Calculated properties

Q: What does PBE give for phosphorus-site germanium (GeP) (site 5 of 5) in orthorhombic Li1 P5 in Pna2_1 (sublattice concentration 1/20)?
A: The lattice constant a is 10.60 Å, the lattice constant b is 6.736 Å, the lattice constant c is 6.611 Å, the mean distance from the doped site to its 2 nearest neighbours is 2.428 Å and the change in volume per atom is 1.095 %.